CsRbIn2Br4 (space group C2)
functional: optPBE-vdW
remark: doubtful: this method may have relaxed the cell to another structure than the given one
enthalpy of mixing ΔH<sub>mix</sub> from the C2/c end members CsInBr<sub>2</sub> and RbInBr<sub>2</sub>: 5.154 meV/atom